## a-InZnO (In:Zn = 1:1), O atom (neighbours Zn at 1.92 Å (which has 4 O), Zn at 1.95 Å (4 O), Zn at 1.97 Å (3 O), In at 2.28 Å (6 O); 3.37 Å from the defect) at an O vacancy (charge +1; the missing O was bonded to 1 In and 2 Zn; nearest metals Zn at 1.7 Å, Zn at 2.0 Å, In at 2.4 Å, In at 3.4 Å and Zn at 3.6 Å)
LAK on r²SCAN geometries results
remark: a learned potential made the glass; the structure isn't a minimum in HSE06; it may ionize in a larger cell; this form is never the stable one in HSE06
spin-up minus spin-down s-electron count in the atomic PAW sphere: 0.005 electrons
p-projected spin density integrated over the atomic PAW sphere: 0.050 electrons

## O_i near the a-Al2O3/a-InGaZnO4 interface, a-Al2O3 side, 5.0 Å from interface 2, nearest neighbors 2 Al and 1 O (q = 0), 3 Al (q = -2)
HSE06 results
remark: one site in one model; a metastable level; not converged with the cell's size; this method missed its lab check
-1/-2 CTL referenced to the VBM of amorphous Al2O3: 1.55 eV
(-1/-2) charge transition level below the CBM of amorphous Al2O3: 3.89 eV

## rutile TiO2 supercell of 8 formula units with 1 Ti replaced by Be and another 1 Be added interstitially, lowest-energy configuration in the search, zero-stress geometry, symmetry P1, a ≤ b along the parent rutile axes
LDA results
remark: the same calculation in PBEsol on the r2SCAN+rVV10 structure missed its lab check; the rutile cell is partly reconstructed
ε∞ along a: 6.51
bb component of the electronic dielectric tensor: 6.48
high-frequency dielectric constant along c: 7.25

## α-cristobalite SiO2 (101) with silanol number αOH = 4.9 nm⁻² (single silanols), O atom (in C13H17HfO4; bonded to C and Hf; accepting an H bond from O) of the adsorbed product of the step O-Hf(MeCp)2(OMe)* + O3 → O-Hf(MeCp)(OMe)(MeCpO3)* (earlier: Hf(MeCp)2Me(OMe) binds at O-H and loses Me as CH4), at a coverage of 0.61/nm²
PBEsol ΔSCF on r²SCAN+rVV10 geometries results
remark: not checked against measurements; the product may have lower forms
core-level O 1s binding-energy shift (relative to O bonded to C and Hf in gaseous Hf(MeCp)2Me(OMe)): 0.97 eV

## NbN (Fm-3m), in tension along [111], other stresses relaxed
RPBE results
remark: not checked against measurements; in r2SCAN the structure is unstable, or nearly so, even before it's strained; another distortion may set in much earlier; earlier instabilities weren't tested
engineering tensile strain at peak stress: 50 %

## gas-phase EI fragmentation pathway ClF5 + e⁻ → ClF4 + F⁺ + 2e⁻
CCSD(T)//ωB97X-D3(BJ) results
remark: not checked against measurements
thermodynamic threshold energy at 0 K: 19.08 eV

## Si(100)-(2×1), with one H on each dimer atom, reaction Si-H* + MoCp2H2 → Si-MoH2(C5H5)* + CpH (MoCp2H2 = bis(cyclopentadienyl)dihydridomolybdenum), 1.18 nm² cell, gas at 10 Pa
transition-state theory on optB88-vdW//r²SCAN+rVV10 results
remark: r2SCAN+rVV10 missed its lab check on sticking probabilities; a higher saddle may lie on the way; a lower path may exist; with estimated vibrations
activation energy for reaction out of the adsorbed state from the Arrhenius equation at 250 °C: 1.46 eV
log k (base 10, k in s⁻¹) for the surface reaction from the adsorbed state at 250 °C: -1.3
log10 of the back-reaction rate constant in s⁻¹ at 250 °C: 9.7
lg of the reactive collision probability at the surface at 250 °C: -13.1

## substitutional nitrogen impurity (N_O) in amorphous InGaZnO4, first shell of the O site before the defect is introduced: Ga at 1.92 Å, Zn at 1.94, 1.99 and 2.06 Å
HISS results
remark: a learned potential made the glass; not checked against measurements, and a related check on crystals missed; one site in one model
reaction energy Er for occupying the vacant O site from ½N2 (charge state going from 0 to -1, electron chemical potential at the CBM, negative if downhill): -1.08 eV
reaction energy Er for occupying the vacant O site from ½N2 (charge state going from +2 to -1, electron chemical potential at the CBM, negative if downhill): -2.23 eV

## gas-phase dissociation BCl3(AsH3)⁺ (in loosely held pieces) → BCl2(AsH3)⁺ + Cl
ωB97M-V//ωB97X-D3(BJ) results
remark: not checked against measurements; DFT may falsely share the charge between the ion's pieces
ΔE_diss(0 K): 1.48 eV

## Ca + Bi system (two neutral atoms in free space), lowest state found, impact parameter b = 0, vs. Ecm
scalar-relativistic MP2 results
remark: not checked against measurements; lacks spin-orbit coupling, which matters here; less sure, as one determinant describes the pair poorly
minimum internuclear distance at a collision energy of 1 eV: 2.401 Å

## amorphous HfO2 surface with an OH density of 6.7 nm⁻², reaction MoF6 → MoF5* + F* (with one of the surface's O pulled off it and onto the Mo in the product's settled form), in-plane cell area 1.19 nm², pressure of the gas 10 Pa
transition-state theory on optB88-vdW//r²SCAN+rVV10 results
remark: r2SCAN+rVV10 missed its lab check on sticking probabilities; a higher saddle may lie on the way; includes a rearrangement of the surface; one patch of a glass that a learned potential made; other bonds change too
activation energy for reaction out of the adsorbed state from the Arrhenius equation at 250 °C: 0.51 eV
log k (base 10, k in s⁻¹) for the surface reaction from the adsorbed state at 250 °C: 7.4

## bare (111) face of copper, reaction Ru(EtCp)2 → C14H17Ru* + H* (by C-H scission; Ru(EtCp)2 = bis(ethylcyclopentadienyl)ruthenium) at a full inhibitor layer of iodoethane (bound by EtI → C2H5* + I*; 2.7 per nm²), simulation cell cross-section 1.48 nm²
r²SCAN+rVV10 results
Bader partial charge on the reacting C atom in the transition-state structure: -0.29 e
Bader partial charge on the reacting H atom in the transition-state structure: -0.10 e